[HISS] an O vacancy near the interface of orthorhombic Hf0.5Zr0.5O2(100) on amorphous Al2O3, 5.8 Å into the orthorhombic Hf0.5Zr0.5O2 from interface 2, at a site bonded to 2 Hf + 1 Zr (remark: one site in one model; shallow levels aren't counted): thermodynamically stable charge state at EF = E_VBM of orthorhombic Hf0.5Zr0.5O2 = 2 e, favored charge state at EF = EC of orthorhombic Hf0.5Zr0.5O2 = 0.00 e
[TASK] interstitial O near the interface of orthorhombic Hf0.5Zr0.5O2(100) on amorphous SiO2, 4.8 Å into the amorphous SiO2 from interface 1, bonded to 2 Si at charge 0, bonded to 2 Si at charge -2 (remark: one site in one model; shallow levels aren't counted; the defect moves or rebonds away from this site; its depth differs with its charge): thermodynamically stable charge state at EF = E_VBM of orthorhombic Hf0.5Zr0.5O2 = 0.00 e, favored charge state at EF = EC of orthorhombic Hf0.5Zr0.5O2 = -2 e